1. YSe2 (Immm): r2SCAN+rVV10 formation energy relative to the convex hull 41 meV atom⁻¹, E_coh per atom 5.06 eV atom⁻¹, density 5.39 g/cm3
2. Hf8FeCo2 (No. 12): r²SCAN electronic density of states at the Fermi level N(E_F) 0.61 per eV per atom
3. CuNpO2(TeO3)2 (No. 2): r2SCAN+rVV10 formation energy relative to the convex hull 45 meV atom⁻¹, E_coh per atom 4.74 eV atom⁻¹, density 6.39 g/cm3, ΔE_f with SOC -1.677 eV atom⁻¹
4. Fr3(SO4)2 (C2/m): r²SCAN average partial charge on francium by Bader partitioning 0.93 e, average partial charge on sulfur by Bader partitioning 4.06 e, average partial charge on oxygen by Bader partitioning -1.36 e
5. SrCa3Au (No. 8): r²SCAN total spin mag. moment incl. SO coupling 0.31 μB per formula unit
6. In2VCl2F2 (No. 12): r2SCAN+U+rVV10 electric field gradient V_zz at F 2.37 ×10²¹ V/m², F quadrupolar asymmetry parameter η_Q 0.63
7. GeSiS3 (No. 14): r2SCAN+rVV10 K_0 21 GPa
8. pyrochlore Cd2Ru2O7: r²SCAN average partial charge on cadmium by Bader partitioning 1.37 e, average partial charge on ruthenium by Bader partitioning 2.18 e, average partial charge on oxygen by Bader partitioning -1.01 e
9. Sc4BSe3 (No. 65): r²SCAN reflectivity for light of wavelength 450 nm 29 %, reflectivity for light of wavelength 550 nm 29 %, reflectivity for light of wavelength 633 nm 34 %, reflectivity for light of wavelength 650 nm 35 %
10. Mg5PdAu2In2 (P4/mbm): r²SCAN bare plasma frequency ω_pl 5.83 eV, v_F,rms 9.45 ×10⁵ m/s, resistivity–mean free path product (ρλ) 14.6 ×10⁻¹⁶ Ω m², smallest principal plasma frequency 5.81 eV, ħω_p (max) 5.84 eV, electrical resistivity times electron mean free path (ρ·λ) for transport along the best axis 13.4 ×10⁻¹⁶ Ω m²
11. Ba2MgGa (Cmcm): r²SCAN bulk resistivity times mean free path along the axis where the product is largest 74.5 ×10⁻¹⁶ Ω m², degree of spin polarization of the current 31 %
12. Y6TeSe2S3 (No. 12): HSE06 computed band gap 0.0 eV
13. BaAg2ZrF8 (No. 10): HSE06 computed minimum vertical gap between the valence and conduction bands 4.42 eV, bandgap calculated with spin–orbit coupling (SOC) 4.35 eV
14. NaMg2V3O10 (No. 2): r²SCAN ⟨V_Bader⟩(Na) 9.2 Å^3, ⟨V_Bader⟩(Mg) 4.7 Å^3, ⟨V_Bader⟩(V) 7.4 Å^3, ⟨V_Bader⟩(O) 15.9 Å^3
15. ordered GeTa0.5Nb0.5S2 (No. 187): r²SCAN Nb–S nearest-neighbor distance 2.46 Å, Ta–S nearest-neighbor distance 2.46 Å, Ge–S nearest-neighbor distance 2.59 Å
16. KMnSn2Cl8 (No. 2): r2SCAN+U+rVV10 formation energy relative to the convex hull 119 meV atom⁻¹, density 3.19 g/cm3, ΔE_f with SOC -1.358 eV atom⁻¹